Compound  Symmetry  Case  Theory  Remark  Work function φ [eV]
C5 Nb4 V1  -  (110) surface slab, film thickness ~9 Å, {321}-oriented with respect to the parent cubic axes  HSE06  -  3.47
Cu2VS4  -  As substituting for S in a sheet, 1 in 16  vdW-DF-cx  doubtful  5.77
Mo1 Ni5  P-62m  (10-10) surface plane, d_slab = 11.3 Å  PBEsol  -  4.89
Al1 Ba1 Si2 Zn1  I-4m2  (100) surface plane, d_slab = 6.7 Å  r²SCAN  -  3.40
Hf1 Ir2 Mn1  Fm-3m  (110) surface plane, d_slab = 4.4 Å  PBEsol  -  4.22
C4 Cr1 Hf1 Ti2  C2/m  (010) surface plane, d_slab = 6.1 Å  PBEsol  -  3.90
Pt1 Sb1 Sr1  P-6m2  (11-20) surface plane, d_slab = 11.3 Å  r²SCAN+SOC  -  3.81
As1 P3  Pm  two-dimensional structure, 4-layer-thick film  r²SCAN  doubtful  4.22
S3 Se1 Sn1 W1  Imm2  (110) surface plane, d_slab = 5.1 Å  HSE06  -  5.40
Ni1 Sb1 Sn1  R-3m  (0001) surface plane, d_slab = 14.1 Å  HSE06  -  4.62
PdAg2  Pnma  (001) surface, 18.1 Å film  HSE06  doubtful  4.45
Ca3 Ni1 Pd1  P2_1/m  (010) surface plane, d_slab = 4.2 Å  r²SCAN  -  2.72
Hf1 S2 Te2 Zr1  C2/m  two-dimensional structure, 2-layer-thick film  MS-PBEl  -  4.94
Pt1 Ta4  I4/m  (100) surface plane, d_slab = 3.5 Å  TM  -  3.74
In2 Sc1 Y2  P4/mbm  (100) surface plane, d_slab = 7.8 Å  r²SCAN  -  3.40
Al1 W1  P4/nmm  (100) surface plane, d_slab = 13.0 Å  SOGGA  -  4.23
W3Mo3Al2  R32  (10-10) surface, 10.1 Å film  LDA  -  4.27
Cu2Al  -  (001) film, about 11 Å thick, with In for the outermost Al  PBEsol  -  4.26
Mo2 N3  Cm  (010) surface plane, d_slab = 12.8 Å  vdW-DF2  doubtful  4.71
Hf3 Pt2 Sc1  -  (110) surface slab, thickness: approx. 8 Å, indexing: ordered cell, substitution: Li for outermost Sc  HSE06  -  3.48
Al1 Co3 Sc2  -  (10-10) surface slab, thickness: approx. 9 Å, indexing: ordered cell, substitution: Fe for outermost Co  r²SCAN  doubtful  3.58
Au1 In1 Sc1  P-6m2  (11-20) surface plane, d_slab = 9.3 Å  PBEsol  -  4.36
Al1 Cr1 Fe2  P4/mmm  (110) surface plane, d_slab = 3.9 Å  PBEsol  doubtful  4.71
Ir1 V8  I4/mmm  (110) surface plane, d_slab = 18.8 Å  PBEsol  -  4.86
Mn3 Sn2  R-3m  (10-11) surface plane, d_slab = 4.5 Å  r²SCAN  not the ground state; doubtful  4.31
In1 S1 Sc2  -  (11-20) surface slab, thickness: approx. 9 Å, indexing: ordered cell, substitution: Te for outermost S  r²SCAN  -  3.33
Al1 Ca1 Zn1  -  (100) surface slab, roughly 9 angstroms thick, using the ordered phase's crystallographic axes  r²SCAN  -  3.70
Rh4Pt5  -  (110) film, about 12 Å thick ({100} on the underlying cubic axes), with Ir for the outermost Pt  LDA  -  5.55
Ag2 Al1 Pd2  I4/mmm  (110) surface plane, d_slab = 4.1 Å  r²SCAN  -  4.55
Pt1 Rh8  I4/mmm  (100) surface plane, d_slab = 8.1 Å  HSE12s  -  4.24
CuGaGe  F-43m  (110) surface, 10.2 Å film  PBEsol  -  4.57
Ga1 In2 Se1 Te2  Imm2  (100) surface plane, d_slab = 4.2 Å  HSE06  -  4.91